Simulation summary

| crystal | symmetry | theory | theoretical min. direct gap [eV] |
|---|---|---|---|
| InAl2As3 | P3m1 | DFT-r2SCAN | 1.378 |